GGA-PBE gives In5AlN6 in R3 (-3.6% biaxial strain in the (0001) plane, other dimensions held) a directionally averaged hole effective mass (harmonic mean) of 0.152 mₑ and a mean biaxial stress (tension positive) of -13.29 GPa.
GGA-PBEsol predicts that an atomically thin sheet of ordered ZrS$_{1.25}$Se$_{0.75}$ has a computed lowest direct bandgap of 0.669 eV.